Calculated properties

We ran Meep, on r2SCAN+rVV10 on AgInTeSe in I212121 (gap: own, wavelength: 248, period: 100, width: 30, height: 150) and found that its extinction ratio of the wire grid at 248 nm is 40.5 dB and its transmission of the wire grid at 248 nm is 43 %.
When Ta2Nb2C3S2 in R3m is calculated with Meep, on r2SCAN+D4, the extinction ratio of the wire grid at 248 nm is 38.7 dB and the transmission of the wire grid at 248 nm is 42 %.